First-principles data

DFT (PBEsol) run on In2AlP3 (C2221), Sn substituting for In (site 1 of 2), 1 in 8 (remark: doubtful) finished: substitutional energy = 1.00 eV
MS-B86bl run on PdIn (Pm-3m), Mn substituting for Pd, 1 in 16 (remark: doubtful: it includes the strain energy of another functional's geometry) finished: substitutional energy = 1.39 eV